Relaxed structures from a DFT study of In on Zn's site next to a vacancy of Zn in ZnO (P63mc)

They can include metastable forms and reference structures, such as a clean host or a free molecule. Learned potentials proposed many of the starting structures, and made any amorphous part.

A periodic cell (InO150Zn148, charge -1), relaxed in r2SCAN:
299
Lattice="16.1778 0 0 -8.0889 14.0103 0 0 0 15.6339" pbc="T T T"
Zn -0.034 1.912 0.004
Zn 3.284 1.926 0.003
Zn -1.624 4.671 0.008
Zn 1.617 4.682 0.006
Zn 4.864 4.683 0.009
Zn 8.095 4.667 0
Zn 0.002 7.471 0
Zn 3.234 7.473 0.005
Zn 6.465 7.456 0.009
Zn 8.063 10.203 0.003
Zn 1.62 10.273 0
Zn 4.843 10.268 0.006
Zn 3.231 13.081 0.008
Zn 6.416 13.083 0.004
O -6.486 13.085 1.824
O -0.002 1.867 1.974
O 3.239 1.874 1.975
O 6.481 1.877 1.972
O 9.715 1.868 1.972
O 12.949 1.864 1.975
O -1.613 4.659 1.986
O 1.619 4.667 1.985
O 4.853 4.671 1.988
O 8.093 4.668 1.98
O 11.328 4.663 1.972
O -3.227 7.452 1.976
O 0.005 7.466 1.981
O 3.238 7.471 1.985
O 6.47 7.471 1.988
O 9.703 7.458 1.972
O -4.852 10.226 1.98
O -1.607 10.268 1.975
O 1.626 10.273 1.981
O 4.856 10.275 1.985
O 8.085 10.268 1.975
O -3.193 13.099 1.98
O 0.022 13.079 1.976
O 3.247 13.077 1.986
O 6.471 13.078 1.974
Zn -4.841 12.135 2.465
Zn 1.623 0.911 2.563
Zn 4.864 0.939 2.601
Zn 8.093 0.935 2.597
Zn 11.327 0.936 2.606
Zn 14.563 0.932 2.616
Zn 0.005 3.73 2.618
Zn 3.236 3.735 2.617
Zn 6.475 3.737 2.607
Zn 9.71 3.734 2.605
Zn 12.942 3.732 2.606
Zn -1.611 6.531 2.608
Zn 1.62 6.536 2.611
Zn 4.853 6.538 2.617
Zn 8.09 6.534 2.607
Zn 11.326 6.534 2.597
Zn -3.225 9.327 2.593
Zn 0.005 9.337 2.601
Zn 3.238 9.339 2.611
Zn 6.472 9.339 2.617
Zn 9.707 9.328 2.601
Zn -1.602 12.139 2.593
Zn 1.627 12.14 2.608
Zn 4.861 12.14 2.618
Zn 8.111 12.149 2.563
O 1.618 0.922 4.542
O -4.864 12.148 4.481
O 8.099 12.148 4.542
O 4.85 0.94 4.579
O 8.092 0.936 4.575
O 11.327 0.935 4.584
O 14.567 0.93 4.592
O 0.002 3.725 4.594
O 3.235 3.731 4.591
O 6.473 3.737 4.584
O 9.708 3.735 4.583
O 12.942 3.733 4.584
O -1.615 6.532 4.585
O 1.619 6.536 4.587
O 4.854 6.537 4.592
O 8.089 6.535 4.584
O 11.324 6.534 4.575
O -3.231 9.336 4.573
O 0.007 9.336 4.578
O 3.238 9.34 4.587
O 6.475 9.343 4.591
O 9.699 9.339 4.579
O -1.612 12.141 4.573
O 1.624 12.142 4.585
O 4.864 12.145 4.594
Zn 0.019 1.852 5.22
Zn 3.224 1.855 5.21
Zn 6.471 1.864 5.206
Zn 9.706 1.867 5.214
Zn 12.946 1.866 5.213
Zn -1.617 4.666 5.214
Zn 1.618 4.669 5.216
Zn 4.855 4.665 5.215
Zn 8.091 4.669 5.216
Zn 11.325 4.671 5.214
Zn -3.238 7.473 5.205
Zn -0.001 7.472 5.214
Zn 3.235 7.472 5.217
Zn 6.476 7.473 5.216
Zn 9.71 7.474 5.206
Zn -4.851 10.297 5.164
Zn -1.616 10.273 5.196
Zn 1.617 10.275 5.214
Zn 4.855 10.274 5.216
Zn 8.095 10.29 5.21
Zn -6.454 13.066 5.19
Zn -3.255 13.063 5.164
Zn -0.002 13.077 5.205
Zn 3.239 13.078 5.214
Zn 6.494 13.068 5.22
O -4.854 10.293 7.143
O -3.253 13.067 7.143
O 0.017 1.856 7.198
O 3.216 1.857 7.187
O 6.47 1.866 7.178
O 9.703 1.868 7.19
O 12.942 1.868 7.189
O -1.619 4.669 7.19
O 1.617 4.672 7.19
O 4.853 4.667 7.19
O 8.087 4.671 7.191
O 11.322 4.672 7.19
O -3.24 7.473 7.177
O -0.002 7.473 7.188
O 3.235 7.472 7.192
O 6.473 7.474 7.19
O 9.707 7.474 7.178
O -1.616 10.273 7.166
O 1.616 10.275 7.188
O 4.851 10.273 7.19
O 8.088 10.296 7.187
O -6.472 13.076 7.161
O -0.003 13.08 7.177
O 3.235 13.077 7.19
O 6.49 13.067 7.198
Zn 4.85 0.916 7.795
Zn 8.081 0.931 7.823
Zn 11.321 0.936 7.821
Zn 14.562 0.932 7.809
Zn 0 3.732 7.811
Zn 3.234 3.726 7.811
Zn 6.471 3.728 7.821
Zn 9.705 3.737 7.823
Zn 12.939 3.738 7.821
Zn -1.626 6.545 7.817
Zn 1.614 6.54 7.82
Zn 4.855 6.537 7.816
Zn 8.096 6.542 7.821
Zn 11.323 6.546 7.823
Zn -0.01 9.346 7.818
Zn 3.232 9.343 7.82
Zn 6.479 9.346 7.811
Zn -3.247 9.353 7.796
Zn 9.72 9.352 7.795
Zn -4.862 12.147 7.835
Zn -1.635 12.145 7.796
Zn 1.608 12.146 7.817
Zn 4.857 12.144 7.811
Zn 1.623 0.902 7.871
Zn 8.119 12.153 7.871
O 1.619 0.896 9.849
O 4.85 0.934 9.755
O 8.081 0.932 9.795
O 11.317 0.937 9.795
O 14.549 0.94 9.785
O -0.005 3.741 9.786
O 3.231 3.741 9.787
O 6.47 3.732 9.794
O 9.706 3.736 9.798
O 12.935 3.74 9.795
O -1.626 6.546 9.79
O 1.613 6.541 9.795
O 4.85 6.54 9.791
O 8.092 6.541 9.794
O 11.322 6.546 9.795
O -0.003 9.342 9.79
O 3.23 9.342 9.795
O 6.465 9.341 9.787
O 9.704 9.342 9.755
O -3.236 9.351 9.756
O -1.627 12.137 9.756
O 1.607 12.145 9.79
O 4.846 12.143 9.786
O -4.882 12.158 9.793
O 8.122 12.16 9.849
Zn -0.003 1.867 10.403
Zn 3.252 1.862 10.402
Zn 6.45 1.851 10.434
Zn 9.692 1.865 10.428
Zn 12.934 1.873 10.425
Zn -1.624 4.68 10.417
Zn 1.614 4.671 10.418
Zn 4.854 4.667 10.415
Zn 8.085 4.672 10.424
Zn 11.319 4.684 10.428
Zn -3.244 7.506 10.43
Zn -0.01 7.478 10.421
Zn 3.233 7.474 10.419
Zn 6.474 7.472 10.415
Zn 9.711 7.499 10.434
Zn -1.635 10.284 10.417
Zn 1.607 10.279 10.421
Zn 4.851 10.276 10.418
Zn 8.103 10.262 10.402
Zn -0.034 13.066 10.43
Zn 3.223 13.076 10.417
Zn 6.47 13.08 10.403
Zn -4.852 10.303 10.471
Zn -3.26 13.061 10.471
Zn -6.413 13.042 10.655
O -4.865 10.096 12.346
O -3.088 13.175 12.346
O -0.056 1.933 12.379
O 3.252 1.922 12.382
O 6.476 1.905 12.404
O 9.696 1.87 12.404
O 12.925 1.877 12.403
O -1.633 4.684 12.393
O 1.615 4.685 12.397
O 4.857 4.688 12.393
O 8.085 4.672 12.399
O 11.317 4.678 12.404
O 9.677 7.449 12.404
O -3.219 7.457 12.398
O 0.006 7.472 12.398
O 3.233 7.473 12.397
O 6.457 7.46 12.393
O 8.05 10.233 12.382
O -1.599 10.263 12.39
O 1.621 10.269 12.398
O 4.839 10.269 12.396
O 0.022 13.069 12.398
O 3.216 13.082 12.393
O 6.387 13.092 12.379
O -6.634 13.17 12.603
Zn 1.605 1.045 12.923
Zn 7.987 12.097 12.923
Zn 4.839 0.911 13.014
Zn 8.061 0.92 13.008
Zn 11.31 0.935 13.021
Zn 14.552 0.938 13.008
Zn 6.468 3.747 13.028
Zn 9.701 3.739 13.02
Zn 12.934 3.748 13.021
Zn -0.015 3.779 13.024
Zn 3.242 3.768 13.023
Zn 1.616 6.548 13.029
Zn 4.845 6.542 13.029
Zn 8.078 6.535 13.028
Zn -1.619 6.551 13.025
Zn 11.323 6.569 13.008
Zn -0.004 9.342 13.025
Zn 3.226 9.336 13.029
Zn 6.446 9.318 13.023
Zn -3.257 9.381 13.011
Zn 9.719 9.364 13.014
Zn -1.664 12.14 13.011
Zn 1.606 12.136 13.025
Zn 4.808 12.133 13.024
O 8.096 0.937 15
O 11.33 0.933 15.006
O 14.567 0.93 14.997
O 4.858 0.955 15.012
O 1.624 1.071 14.96
O 6.472 3.748 15.012
O 9.708 3.735 15.004
O 12.946 3.732 15.006
O -0.001 3.761 15.005
O 3.242 3.775 15.004
O -1.599 6.522 15.007
O 1.622 6.542 15.008
O 4.847 6.541 15.009
O 8.079 6.532 15.012
O 11.325 6.53 15
O -3.181 9.286 15.001
O 0.019 9.329 15.007
O 3.234 9.334 15.008
O 6.44 9.315 15.004
O 9.691 9.325 15.012
O -1.544 12.122 15.001
O 1.641 12.134 15.007
O 4.831 12.13 15.005
O 7.973 12.068 14.96
O -4.679 12.041 15.223
In -6.398 13.034 15.246
Zn 6.484 1.875 15.623
Zn 9.709 1.869 15.624
Zn 12.942 1.868 15.628
Zn 11.324 4.668 15.624
Zn -3.223 7.44 15.626
Zn 9.707 7.457 15.623
Zn -4.811 10.176 15.6
Zn -1.606 10.267 15.622
Zn -3.13 13.088 15.6
Zn 0.034 13.081 15.626

A periodic cell (InO150Zn148, charge +1, net moment 2 μB), relaxed in HSEsol:
299
Lattice="16.0773 0 0 -8.0386 13.9233 0 0 0 15.5023" pbc="T T T"
Zn -0.036 1.928 0.021
Zn 3.25 1.928 0.021
Zn 6.444 1.866 0.012
Zn 12.848 1.866 0.012
Zn -1.636 4.667 0.023
Zn 1.607 4.666 0.036
Zn 4.85 4.667 0.023
Zn -3.217 7.42 0.002
Zn -0.002 7.429 0.001
Zn 3.216 7.429 0.001
Zn 6.431 7.42 0.002
Zn -1.597 10.203 -0.001
Zn 4.811 10.203 -0.001
Zn -3.148 12.998 0.017
Zn 0.015 12.997 0.002
Zn 3.199 12.997 0.002
Zn 6.362 12.998 0.017
O -6.432 13.004 1.881
O -0.021 1.873 1.99
O 3.235 1.873 1.99
O 6.434 1.859 1.97
O 9.646 1.858 1.96
O 12.857 1.859 1.97
O -1.615 4.65 1.979
O 1.607 4.645 1.989
O 4.829 4.65 1.979
O 8.039 4.644 1.961
O 11.252 4.644 1.961
O -3.219 7.431 1.964
O -0.002 7.428 1.964
O 3.216 7.428 1.964
O 6.433 7.431 1.964
O 9.646 7.432 1.955
O -4.826 10.216 1.953
O -1.61 10.214 1.962
O 1.607 10.213 1.96
O 4.825 10.214 1.962
O 8.04 10.216 1.953
O -3.214 13.001 1.967
O -0.001 12.997 1.963
O 3.215 12.997 1.963
O 6.428 13.001 1.967
Zn 4.832 0.933 2.603
Zn 8.043 0.929 2.587
Zn 11.249 0.929 2.587
Zn 14.46 0.933 2.603
Zn 1.607 0.954 2.561
Zn -0.008 3.728 2.609
Zn 3.222 3.728 2.609
Zn 6.437 3.716 2.592
Zn 9.646 3.714 2.583
Zn 12.854 3.716 2.592
Zn -1.611 6.509 2.592
Zn 1.607 6.51 2.593
Zn 4.826 6.509 2.592
Zn 8.041 6.5 2.58
Zn 11.251 6.5 2.58
Zn -3.217 9.286 2.586
Zn 0 9.286 2.581
Zn 3.214 9.286 2.581
Zn 6.431 9.286 2.586
Zn 9.646 9.283 2.584
Zn -4.824 12.07 2.571
Zn -1.603 12.066 2.591
Zn 1.607 12.067 2.584
Zn 4.817 12.066 2.591
Zn 8.038 12.07 2.571
O 1.607 0.925 4.53
O 8.039 0.929 4.549
O 11.252 0.929 4.549
O 9.646 3.713 4.546
O 8.04 6.5 4.543
O 11.252 6.5 4.543
O -3.221 9.288 4.547
O -0.001 9.284 4.544
O 3.215 9.284 4.544
O 6.435 9.288 4.547
O 9.646 9.289 4.545
O -4.83 12.072 4.527
O 1.607 12.068 4.546
O 8.045 12.072 4.527
O 4.823 0.926 4.565
O 14.468 0.926 4.565
O -0.002 3.715 4.57
O 3.216 3.715 4.57
O 6.433 3.714 4.554
O 12.859 3.714 4.554
O -1.611 6.502 4.554
O 1.607 6.503 4.554
O 4.825 6.502 4.554
O -1.612 12.069 4.551
O 4.826 12.069 4.551
Zn 0.004 1.853 5.169
Zn 3.211 1.853 5.169
Zn 6.435 1.858 5.169
Zn 9.646 1.859 5.167
Zn 12.857 1.858 5.169
Zn -1.615 4.646 5.172
Zn 1.607 4.65 5.172
Zn 4.829 4.646 5.172
Zn 8.041 4.645 5.166
Zn 11.25 4.645 5.166
Zn -3.221 7.43 5.164
Zn -0.002 7.431 5.168
Zn 3.216 7.431 5.168
Zn 6.435 7.43 5.164
Zn 9.646 7.43 5.161
Zn -4.826 10.219 5.168
Zn -1.608 10.209 5.163
Zn 1.607 10.211 5.162
Zn 4.822 10.209 5.163
Zn 8.04 10.219 5.168
Zn -6.432 12.997 5.165
Zn -3.222 12.988 5.171
Zn 0 12.995 5.166
Zn 3.214 12.995 5.166
Zn 6.436 12.988 5.171
O 0.005 1.85 7.143
O 3.21 1.85 7.143
O 6.433 1.856 7.135
O 9.646 1.856 7.132
O 12.858 1.856 7.135
O -1.612 4.641 7.138
O 1.607 4.644 7.139
O 4.826 4.641 7.138
O 8.039 4.641 7.131
O 11.252 4.641 7.131
O -3.219 7.426 7.128
O -0.002 7.425 7.132
O 3.216 7.425 7.132
O 6.433 7.426 7.128
O 9.646 7.427 7.124
O -4.825 10.22 7.132
O -1.608 10.208 7.126
O 1.607 10.209 7.126
O 4.822 10.208 7.126
O 8.039 10.22 7.132
O -6.432 12.988 7.126
O -3.225 12.986 7.138
O -0.001 12.994 7.13
O 3.215 12.994 7.13
O 6.439 12.986 7.138
Zn 1.607 0.906 7.745
Zn 4.83 0.921 7.732
Zn 8.041 0.925 7.747
Zn 11.25 0.925 7.747
Zn 14.461 0.921 7.732
Zn -0.002 3.717 7.734
Zn 3.217 3.717 7.734
Zn 6.436 3.713 7.748
Zn 9.646 3.713 7.747
Zn 12.856 3.713 7.748
Zn -1.611 6.502 7.744
Zn 1.607 6.504 7.747
Zn 4.826 6.502 7.744
Zn 8.04 6.498 7.744
Zn 11.251 6.498 7.744
Zn -3.217 9.283 7.739
Zn 0 9.283 7.744
Zn 3.214 9.283 7.744
Zn 6.431 9.283 7.739
Zn 9.646 9.281 7.739
Zn -1.607 12.062 7.74
Zn 1.607 12.064 7.743
Zn 4.821 12.062 7.74
Zn -4.834 12.068 7.779
Zn 8.049 12.068 7.779
O 1.607 0.905 9.731
O 4.825 0.924 9.707
O 8.038 0.925 9.714
O 11.253 0.925 9.714
O 14.466 0.924 9.707
O 0.003 3.707 9.712
O 3.211 3.707 9.712
O 6.429 3.708 9.717
O 9.646 3.71 9.713
O 12.862 3.708 9.717
O -1.607 6.493 9.711
O 1.607 6.496 9.714
O 4.821 6.493 9.711
O 8.038 6.493 9.709
O 11.253 6.493 9.709
O -3.213 9.278 9.704
O 0.002 9.278 9.709
O 3.213 9.278 9.709
O 6.428 9.278 9.704
O 9.646 9.276 9.704
O -4.839 12.077 9.746
O -1.603 12.06 9.707
O 1.607 12.062 9.708
O 4.817 12.06 9.707
O 8.053 12.077 9.746
Zn 0.008 1.842 10.247
Zn 3.206 1.842 10.247
Zn 6.436 1.853 10.324
Zn 9.646 1.855 10.325
Zn 12.855 1.853 10.324
Zn -1.611 4.641 10.318
Zn 1.607 4.647 10.319
Zn 4.825 4.641 10.318
Zn 8.04 4.64 10.327
Zn 11.252 4.64 10.327
Zn -3.218 7.423 10.32
Zn -0.002 7.426 10.324
Zn 3.216 7.426 10.324
Zn 6.432 7.423 10.32
Zn 9.646 7.421 10.326
Zn -4.824 10.201 10.315
Zn -1.607 10.203 10.321
Zn 1.607 10.207 10.325
Zn 4.821 10.203 10.321
Zn 8.038 10.201 10.315
Zn -3.206 12.986 10.312
Zn 0.003 12.99 10.324
Zn 3.211 12.99 10.324
Zn 6.42 12.986 10.312
Zn -6.432 12.998 10.482
O -0.226 1.988 12.218
O 3.44 1.988 12.218
O 6.432 1.853 12.298
O 9.646 1.858 12.293
O 12.86 1.853 12.298
O -1.61 4.632 12.291
O 1.607 4.648 12.294
O 4.824 4.632 12.291
O 8.037 4.635 12.294
O 11.255 4.635 12.294
O -3.213 7.403 12.286
O -0.003 7.418 12.292
O 3.217 7.418 12.292
O 6.427 7.403 12.286
O 9.646 7.413 12.293
O -4.803 10.156 12.281
O -1.601 10.196 12.288
O 1.607 10.205 12.291
O 4.815 10.196 12.288
O 8.017 10.156 12.281
O -3.183 12.984 12.285
O 0.006 12.995 12.291
O 3.208 12.995 12.291
O 6.397 12.984 12.285
O -6.432 12.883 12.414
Zn -4.783 12.022 12.832
Zn 7.997 12.022 12.832
Zn 8.051 0.922 12.914
Zn 11.24 0.922 12.914
Zn 6.44 3.713 12.919
Zn 9.646 3.713 12.913
Zn 12.852 3.713 12.919
Zn -1.61 6.5 12.915
Zn 1.607 6.519 12.919
Zn 4.824 6.5 12.915
Zn 8.039 6.492 12.911
Zn 11.252 6.492 12.911
Zn -3.197 9.254 12.908
Zn 0.005 9.275 12.912
Zn 3.209 9.275 12.912
Zn 6.411 9.254 12.908
Zn 9.646 9.273 12.898
Zn -1.58 12.041 12.908
Zn 4.794 12.041 12.908
Zn 1.607 12.059 12.91
Zn 4.893 0.867 12.955
Zn 14.399 0.867 12.955
Zn 0.005 3.803 12.966
Zn 3.209 3.803 12.966
O -4.733 12.026 14.847
O 7.948 12.026 14.847
O 4.822 0.93 14.894
O 8.037 0.929 14.878
O 11.254 0.929 14.878
O 14.469 0.93 14.894
O 6.432 3.715 14.882
O 9.646 3.712 14.877
O 12.86 3.715 14.882
O -0.015 3.771 14.897
O 3.229 3.771 14.897
O -1.609 6.505 14.876
O 1.607 6.505 14.88
O 4.823 6.505 14.876
O 8.038 6.499 14.877
O 11.254 6.499 14.877
O -3.197 9.27 14.873
O 0.004 9.279 14.876
O 3.21 9.279 14.876
O 6.411 9.27 14.873
O 9.646 9.291 14.87
O -1.583 12.059 14.873
O 1.607 12.064 14.874
O 4.797 12.059 14.873
O 1.607 1.126 14.959
In -6.432 13.088 15.255
Zn 9.646 1.859 15.501
Zn 8.044 4.644 15.501
Zn 11.247 4.644 15.501
Zn 9.646 7.425 15.493
Zn -4.803 10.16 15.5
Zn 1.607 10.209 15.499
Zn 8.017 10.16 15.5

A periodic cell (InO150Zn148, net moment 1 μB), relaxed in HSEsol:
299
Lattice="16.0773 0 0 -8.0386 13.9233 0 0 0 15.5023" pbc="T T T"
Zn -0.039 1.902 0.003
Zn 3.251 1.914 0.022
Zn 6.448 1.865 0.014
Zn 9.651 1.86 -0.001
Zn -1.616 4.644 0.003
Zn 1.607 4.654 0.004
Zn 4.833 4.652 0.006
Zn 0.002 7.423 -0.001
Zn 3.215 7.426 -0.001
Zn 6.425 7.411 0
Zn -1.596 10.193 0.01
Zn 1.61 10.208 0
Zn -3.12 13.003 0.027
Zn 0.035 13.003 0.019
Zn 3.208 12.998 0.004
O -6.437 13 1.859
O -0.001 1.854 1.959
O 3.221 1.857 1.972
O 6.437 1.861 1.974
O 9.649 1.855 1.963
O 12.866 1.852 1.958
O -1.605 4.632 1.967
O 1.61 4.637 1.968
O 4.824 4.639 1.969
O 8.039 4.637 1.962
O 11.255 4.634 1.955
O -3.21 7.411 1.961
O 0.004 7.422 1.964
O 3.217 7.424 1.965
O 6.429 7.424 1.964
O 9.644 7.416 1.952
O -4.82 10.181 1.962
O -1.599 10.21 1.973
O 1.613 10.211 1.965
O 4.825 10.211 1.963
O 8.036 10.207 1.953
O -3.179 13.015 1.998
O 0.014 12.998 1.978
O 3.221 12.995 1.967
O 6.43 12.997 1.954
Zn -4.807 12.054 2.508
Zn 1.608 0.92 2.565
Zn 4.832 0.937 2.61
Zn 8.044 0.931 2.594
Zn 11.257 0.929 2.583
Zn 14.469 0.926 2.588
Zn 0.002 3.711 2.591
Zn 3.216 3.717 2.598
Zn 6.435 3.718 2.592
Zn 9.648 3.713 2.582
Zn 12.86 3.71 2.579
Zn -1.603 6.491 2.582
Zn 1.61 6.496 2.584
Zn 4.824 6.498 2.587
Zn 8.04 6.495 2.578
Zn 11.253 6.494 2.571
Zn -3.21 9.27 2.575
Zn 0.007 9.277 2.584
Zn 3.218 9.28 2.583
Zn 6.43 9.28 2.585
Zn 9.648 9.273 2.57
Zn -1.589 12.061 2.603
Zn 1.618 12.063 2.593
Zn 4.827 12.064 2.588
Zn 8.044 12.066 2.555
O 1.608 0.92 4.524
O 11.255 0.928 4.547
O 14.474 0.924 4.55
O 9.646 3.712 4.546
O 12.861 3.71 4.543
O -1.605 6.493 4.545
O 1.609 6.495 4.547
O 8.037 6.495 4.541
O 11.252 6.494 4.535
O -3.212 9.279 4.541
O 0.006 9.279 4.547
O 3.217 9.281 4.546
O 6.433 9.284 4.546
O 9.64 9.282 4.536
O -4.829 12.072 4.491
O 8.045 12.071 4.515
O 4.82 0.933 4.571
O 8.04 0.929 4.556
O 0.001 3.704 4.552
O 3.215 3.708 4.558
O 6.432 3.713 4.554
O 4.824 6.496 4.55
O -1.604 12.066 4.565
O 1.612 12.067 4.556
O 4.83 12.068 4.55
Zn -4.824 10.219 5.132
Zn 0.008 1.847 5.172
Zn 3.203 1.85 5.177
Zn 6.433 1.858 5.176
Zn 9.65 1.859 5.17
Zn 12.865 1.856 5.165
Zn -1.609 4.638 5.164
Zn 1.605 4.641 5.168
Zn 4.824 4.64 5.171
Zn 8.042 4.643 5.169
Zn 11.255 4.643 5.164
Zn -3.218 7.422 5.156
Zn -0.001 7.423 5.165
Zn 3.216 7.425 5.167
Zn 6.434 7.426 5.164
Zn 9.648 7.427 5.155
Zn -1.606 10.202 5.161
Zn 1.609 10.208 5.169
Zn 4.825 10.209 5.165
Zn 8.042 10.219 5.16
Zn -6.425 12.988 5.155
Zn -3.229 12.985 5.156
Zn 0.004 12.996 5.174
Zn 3.221 12.996 5.169
Zn 6.444 12.989 5.17
O 0.009 1.848 7.137
O 3.2 1.85 7.143
O 6.429 1.857 7.14
O 9.645 1.858 7.134
O 12.862 1.857 7.127
O -1.61 4.64 7.126
O 1.606 4.642 7.13
O 4.822 4.64 7.134
O 8.038 4.643 7.132
O 11.252 4.643 7.127
O -3.22 7.424 7.117
O -0.002 7.424 7.128
O 3.214 7.425 7.129
O 6.432 7.427 7.127
O 9.646 7.426 7.116
O -4.827 10.221 7.098
O -1.606 10.207 7.123
O 1.607 10.21 7.132
O 4.821 10.209 7.127
O 8.036 10.225 7.123
O -6.436 12.995 7.113
O -3.229 12.988 7.129
O 0 12.997 7.139
O 3.216 12.996 7.132
O 6.442 12.989 7.134
Zn 4.818 0.925 7.734
Zn 11.255 0.93 7.749
Zn 14.468 0.926 7.742
Zn -0.003 3.711 7.742
Zn 3.211 3.713 7.745
Zn 12.859 3.715 7.747
Zn -1.616 6.5 7.744
Zn 1.605 6.499 7.747
Zn 4.824 6.5 7.746
Zn 8.044 6.503 7.749
Zn 11.251 6.503 7.749
Zn -3.227 9.285 7.73
Zn -0.003 9.28 7.747
Zn 3.215 9.282 7.748
Zn 6.435 9.286 7.741
Zn 9.65 9.286 7.729
Zn -1.613 12.06 7.732
Zn 1.609 12.065 7.748
Zn 4.827 12.066 7.743
Zn 1.603 0.905 7.789
Zn 8.04 0.93 7.754
Zn 6.432 3.717 7.752
Zn 9.647 3.717 7.751
Zn -4.846 12.06 7.755
Zn 8.053 12.071 7.786
O 4.821 0.924 9.708
O 8.034 0.928 9.721
O 11.249 0.93 9.713
O 14.459 0.931 9.705
O -0.005 3.718 9.704
O 3.212 3.717 9.71
O 6.43 3.712 9.718
O 9.645 3.715 9.715
O 12.855 3.716 9.711
O -1.615 6.503 9.705
O 1.605 6.5 9.71
O 4.821 6.499 9.71
O 8.041 6.501 9.711
O 11.249 6.505 9.71
O -3.216 9.289 9.68
O -0.002 9.283 9.711
O 3.211 9.283 9.712
O 6.424 9.282 9.704
O 9.64 9.284 9.679
O -4.85 12.077 9.717
O -1.616 12.064 9.705
O 1.602 12.066 9.714
O 4.817 12.066 9.706
O 8.058 12.076 9.75
O 1.606 0.902 9.754
Zn -0.01 1.859 10.315
Zn 3.212 1.861 10.311
Zn 6.427 1.857 10.326
Zn 9.644 1.861 10.332
Zn 12.856 1.862 10.331
Zn -1.615 4.649 10.324
Zn 1.6 4.645 10.323
Zn 4.821 4.645 10.326
Zn 8.04 4.649 10.33
Zn 11.252 4.654 10.332
Zn -3.224 7.447 10.334
Zn -0.008 7.425 10.325
Zn 3.213 7.426 10.327
Zn 6.432 7.427 10.324
Zn 9.648 7.447 10.342
Zn -1.621 10.198 10.322
Zn 1.603 10.208 10.33
Zn 4.822 10.21 10.326
Zn 8.045 10.198 10.317
Zn -3.247 12.974 10.255
Zn -0.007 12.99 10.322
Zn 3.213 12.996 10.324
Zn 6.428 12.997 10.318
Zn -4.83 10.214 10.375
Zn -6.41 12.972 10.513
O -4.814 10.071 12.249
O -2.989 13.127 12.214
O -0.053 1.917 12.279
O 3.221 1.896 12.285
O 6.424 1.854 12.3
O 9.635 1.858 12.299
O 12.845 1.864 12.297
O 4.826 4.644 12.293
O 8.032 4.634 12.296
O 11.246 4.647 12.296
O -1.624 4.653 12.287
O 1.601 4.653 12.29
O -3.201 7.406 12.291
O 0.004 7.42 12.29
O 3.213 7.425 12.293
O 6.419 7.413 12.289
O 9.624 7.414 12.301
O -1.594 10.194 12.289
O 1.603 10.21 12.296
O 4.809 10.205 12.292
O 8.01 10.179 12.282
O -0.01 12.996 12.294
O 3.189 13.001 12.29
O 6.362 13.005 12.282
O -6.566 13.087 12.441
Zn 1.575 1.016 12.832
Zn 7.972 12.036 12.821
Zn 8.039 0.929 12.919
Zn 11.247 0.931 12.912
Zn 14.459 0.931 12.897
Zn 6.431 3.723 12.915
Zn 9.646 3.719 12.911
Zn 12.853 3.723 12.908
Zn -0.019 3.753 12.912
Zn 3.209 3.75 12.913
Zn -1.61 6.503 12.914
Zn 1.607 6.505 12.915
Zn 4.817 6.499 12.913
Zn 8.033 6.497 12.912
Zn 11.25 6.521 12.899
Zn -3.241 9.294 12.908
Zn 0.003 9.265 12.916
Zn 3.207 9.278 12.913
Zn 6.413 9.265 12.906
Zn 9.672 9.319 12.9
Zn 1.603 12.061 12.913
Zn 4.786 12.058 12.908
Zn 4.797 1.011 12.955
Zn -1.549 11.997 12.952
O 1.613 1.045 14.849
O 7.943 12.007 14.843
O 4.827 0.938 14.896
O 8.041 0.928 14.884
O 11.254 0.926 14.88
O 14.474 0.925 14.872
O -0.001 3.737 14.879
O 3.222 3.741 14.878
O 6.429 3.711 14.881
O 9.644 3.71 14.878
O 12.863 3.709 14.878
O -1.593 6.486 14.881
O 1.611 6.501 14.88
O 4.818 6.496 14.879
O 8.031 6.491 14.881
O 11.254 6.491 14.874
O -3.165 9.238 14.882
O 0.014 9.276 14.881
O 3.211 9.277 14.879
O 6.403 9.26 14.874
O 9.641 9.279 14.884
O -1.547 12.054 14.89
O 1.616 12.063 14.877
O 4.798 12.056 14.875
O -4.651 11.997 15.038
In -6.364 12.956 15.211
Zn 12.859 1.857 15.494
Zn 8.042 4.64 15.499
Zn 11.252 4.64 15.491
Zn -3.207 7.398 15.495
Zn 9.647 7.419 15.484
Zn -4.779 10.143 15.465
Zn 8.015 10.142 15.497
Zn 4.812 10.203 15.501
Zn 6.373 13.001 15.499
